Task: estimate the ωB97M-V/SMD//B3LYP-D4 with 12 explicit outer waters result for the aqueous species VO(OH)(H2O)4²⁺ (octahedral, spin multiplicity 1).
Answer: mean total outer-water charge ⟨Q_IAO⟩ 0.84 e

Task: estimate the B2GP-PLYP-D3(BJ)//ωB97X-D3(BJ) result for gaseous ZrCl2(NH2) (name: amidodichlorozirconium) (remark: not checked against measurements).
Answer: vertical IP 7.25 eV, IP_ad 7.11 eV, electron affinity (vertical) 0.78 eV, electron affinity (adiabatic) 0.91 eV and negative-ion vertical detachment energy 1.12 eV

Q: What does rev-vdW-DF2 give for C/NbSi2(10-12) adlayer system with atomic C on the Si termination (periodic surface cell of 1.53 square nanometres) (remark: not checked against measurements; the surface itself rearranges; at best metastable in rev-vdW-DF2)?
A: The average formation energy per adsorbed species at 5.9 per square nanometre, relative to CH4 and H2 in the gas phase is 2.11 eV and the average formation energy per adsorbed species at 8.5 per square nanometre, relative to CH4 and H2 in the gas phase is 2.16 eV.

Task: estimate the r2SCAN meta-GGA result for Zn at the symmetric (11-22)[1-100] tilt GB in Ru (hcp) (1.06 at/nm² of solute) (remark: this method missed its lab check).
Answer: ΔE_seg of the lowest-energy segregation site vs. the most stable bulk Ru site (negative = favourable) -0.36 eV

Task: estimate the HSE06 on r²SCAN geometries result for an O atom (bonded to 3 In; 3.16 Å from the defect) at an O vacancy holding two H (charge 0; as two H on metals; the missing O was bonded to 4 In; nearest metals In at 2.0 Å, In at 2.2 Å, In at 2.3 Å, In at 2.6 Å and In at 3.7 Å) in amorphous In2O3 (a-In2O3) (remark: such values missed their lab check; a learned potential made the glass).
Answer: C_Q (e²qQ/h) of ¹⁷O 5.28 MHz

Q: What does transition-state theory on rev-vdW-DF2//r²SCAN+rVV10 give for bis(cyclopentadienyl)ruthenium adsorbed on a full inhibitor layer of butanethiol (bound by BuSH → C4H9S* + ½ H2; 5.6 per nm²) on pristine (100) surface of TiN (1.78 nm² supercell, gas pressure 10 Pa) (remark: not checked against measurements; the reference layer relaxed to a lower form; with estimated vibrations)?
A: The log10(equilibrium coverage) of the molecularly adsorbed species at 250 °C, as a fraction of sites and with reactions neglected is -9.4.

Task: estimate the ωB97M-V//r²SCAN+rVV10 result for the reaction Zr(tfac)2* + Htfac(g) → Zr(tfac)3* + H* (on O) (tfac = trifluoroacetylacetonate) at a top Zr atom (originally bonded to 6 O) on bare monoclinic ZrO2(-111) (1.33 nm² cell) (remark: not checked against measurements; a state may be metastable; crowded by its periodic images; the last uptake includes an O atom's return to its site).
Answer: reaction energy for uptake of the ligand -0.42 eV

Task: estimate the r²SCAN ΔSCF on r²SCAN+rVV10 geometries result for a Si atom (bonded to 4 I, and to Al of the surface) of intact adsorbed SiI4 on bare, unpassivated (110) RuAl (surface concentration Γ = 1.00 nm⁻²) (remark: its lab check passed, but had no case like this; at best metastable, as a reacted form is lower).
Answer: Fermi-referenced Si 2p3/2 XPS binding energy calibrated to a single measured peak 100.39 eV

Task: estimate the LAK on r²SCAN geometries result for a Zn atom (bonded to 4 O; 3.40 Å from the defect) at an O vacancy (charge 0; the missing O was bonded to 3 In and 1 Zn; nearest metals Zn at 1.8 Å, In at 2.1 Å, In at 2.6 Å, In at 2.7 Å and Ga at 3.1 Å) in amorphous 4:2:3 indium-gallium-zinc oxide (remark: such values missed their lab check; a learned potential made the glass).
Answer: zinc-67 quadrupolar coupling C_Q 24.1 MHz

Task: estimate the RPBE result for the Al monovacancy on the mixed Al–Cu termination of C2/m CuAl(20-1) (surface atoms displaced to the most stable 1×1 structure found, β = 125° setting) (remark: the same calculation in r2SCAN missed its lab check on pure metals' adatoms; its lowest form is Cu vacancy plus Cu on Al's site; this form of the face wouldn't be stable in equilibrium).
Answer: activation energy for migration along [0-10] 0.50 eV, diffusion activation energy Q = E_f + E_m along [0-10], stoichiometric crystal at 300 °C 0.84 eV, diffusion barrier along [0-10] measured from the lowest-energy metastable state on the pathway 0.46 eV, migration barrier across [0-10] 0.99 eV, E_f + E_m, diffusion ⊥ [0-10], stoichiometric, 300 °C 1.32 eV and energy of the saddle point for diffusion perpendicular to [0-10] with respect to the unreconstructed defect 0.95 eV

Q: What does r²SCAN+rVV10 give for Mo(CO)6 on fluorinated m-HfO2(-111), surface F density 18.3 × 10¹⁴ cm⁻² (coverage 0.76 × 10¹⁴ cm⁻², molecular state) (remark: the surface is metastable, as it has a lower form; a bond of the surface opens)?
A: The slab deformation energy is 0.33 eV, the adsorbate contribution to the deformation energy is 0.08 eV, the adsorbate-surface interaction energy E_int at the adsorbed geometry is -1.11 eV and the nonlocal dispersion contribution to the adsorption energy is -0.47 eV.

Q: What does rev-vdW-DF2 give for the adsorbed TaNCl2 species on the N-terminated (10-11) facet of ε-phase TaN (remark: some starts fell apart, so it may be short-lived)?
A: The Bader charge on the adsorbate (net) is -0.98 e, the adsorbate-induced work function change, one adsorbate per 1.12 nm² is 0.34 eV and the highest harmonic wavenumber of the adsorbate is 723 cm⁻¹.

Q: What does scalar-relativistic r²SCAN give for a pair of neutral K and In atoms in vacuum (lowest-energy electronic state found)?
A: The ε_HOMO(R = 0.25 Å) is -3.64 eV, the ε_HOMO(R = 0.3 Å) is -3.32 eV, the ε_HOMO(R = 0.35 Å) is -5.85 eV, the ε_HOMO(R = 0.4 Å) is -2.53 eV, the ε_HOMO(R = 0.45 Å) is -2.27 eV and the ε_HOMO(R = 0.5 Å) is -3.25 eV.

Q: What does rev-vdW-DF2//r²SCAN+rVV10 give for the etch step *WF3 + *F → WF4(g) (the W is an adatom, and takes F from the terrace) on W(110) with 3.5 F per nm² on its terrace (1.13 nm² cell) (remark: not checked against measurements; a structure isn't fully relaxed)?
A: The effective activation energy E_a,eff (largest uphill climb from any state to a later one, desorption included) is 4.67 eV.

Q: What does r²SCAN+rVV10 give for atomic F adsorbed on hydroxylated α-Al2O3(1-102), with 4.1 terminal OH and 4.1 bridging OH per nm² (at an adsorbate coverage of 0.82 per square nanometre) (remark: a bond of the surface opens)?
A: The slab deformation energy is 2.64 eV, the adsorbate-surface interaction energy E_int at the adsorbed geometry is -5.98 eV, the nonlocal dispersion contribution to the adsorption energy is -0.09 eV, the ΔZPE_ads is 0.06 eV and the highest harmonic vibrational frequency of the adsorbate is 670 cm⁻¹.

Task: estimate the r2SCAN meta-GGA result for phosphorus replacing oxygen (P_O) in low quartz (SiO2) (lowest-energy structure taken separately for each charge) (remark: the spin is unsure; the supercell may bias an open shell's anisotropy; not checked against measurements).
Answer: lowest principal value of the elastic dipole tensor for q = +1, E_F = E_VBM (positive = expansive) -0.7 eV, intermediate principal value of the elastic dipole tensor (positive = expansive) for charge state +1, Fermi level at the VBM 2.7 eV and P_max(q = +1, E_F = E_VBM), largest eigenvalue of the elastic dipole tensor (positive = expansion) 12.2 eV